Computed values

crystal  system  method  remark  result
bare Cu(111)  HfCl4 adsorbed on a full inhibitor layer of octylphosphonic acid (bound by OctPO3H2 → PC8H18O3* + ½ H2; 5.4 per nm²), 1.48 nm² cell  transition-state theory on optB88-vdW//r2SCAN+rVV10  not checked against measurements; with estimated vibrations  log10 of the rate coefficient for molecular desorption in s⁻¹ at 150 °C 12.5
amorphous SiO₂ with 4.1 OH per 100 Å² of surface  reaction AlHMe2 → AlC2H6* + H* (AlHMe2 = hydridodimethylaluminium), in-plane cell area 1.45 nm²  r2SCAN+rVV10  one patch of a glass that a learned potential made; the slab has a lower form  dTS(H–Si) of the bond formed in the reaction 2.21 Å; dTS(O–Si) of the bond cleaved in the reaction 1.72 Å; lower bound on the imaginary frequency of the transition state 103 cm^-1
amorphous HfO₂ with 6.7 OH per 100 Å² of surface  methoxo(methyl)bis(methylcyclopentadienyl)hafnium adsorbed on a full inhibitor layer of ethanol (bound by EtOH + OH* → C2H5O* + H2O; 5.9 per nm²), in-plane cell area 1.19 nm²  transition-state theory on optB88-vdW//r2SCAN+rVV10  not checked against measurements; one patch of a glass that a learned potential made; with estimated vibrations  Arrhenius activation energy of molecular desorption at 250 °C 1.02 eV; log10 of the rate coefficient for molecular desorption in s⁻¹ at 150 °C 6.5; log10 of the rate coefficient for molecular desorption in s⁻¹ at 250 °C 8.9; log10 of the rate coefficient for molecular desorption in s⁻¹ at 350 °C 10.5
clean (0001) facet of Ru  bis(hexafluoroacetylacetonato)copper adsorbed on a full inhibitor layer of aniline (bound by aniline → C6H6N* + ½ H2; 1.9 per nm²), less one molecule per cell,, 1.57 nm² supercell, gas pressure 10 Pa  transition-state theory on rev-vdW-DF2//r2SCAN+rVV10  not checked against measurements; with estimated vibrations  common logarithm of the fraction of sites occupied by the intact molecule at equilibrium at 250 °C, disregarding reactions 0.0
TiN(100) (clean surface)  reaction Ru(EtCp)2 → C14H17Ru* + H* (by C-H scission, on the surface's metal atoms; Ru(EtCp)2 = bis(ethylcyclopentadienyl)ruthenium) at a full inhibitor layer of diethyl sulfide (bound by Et2S → C2H5S* + C2H5*; 2.2 per nm²), less one molecule per cell,, in-plane cell area 1.78 nm²  optB88-vdW//r2SCAN+rVV10  not checked against measurements; other bonds change too; the inhibitors move aside, over an unknown barrier  adsorbed-product state energy with respect to the isolated reactants -0.07 eV
clean (110) facet of W  reaction C11H26NSi* + H2O → C11H27NOSi + H* at a full inhibitor layer of (dimethylamino)dimethyl(octyl)silane (bound by SiMe2(nOct)(NMe2) → SiC11H26N* + CH3*; 1.3 per nm²), in-plane cell area 1.48 nm²  RPBE//r2SCAN+rVV10  r2SCAN+rVV10 missed its lab check on layers' densities and losses; crowded by its periodic images; the reference surface relaxed to a lower form  energy of the transition state with respect to the separated reactants 1.86 eV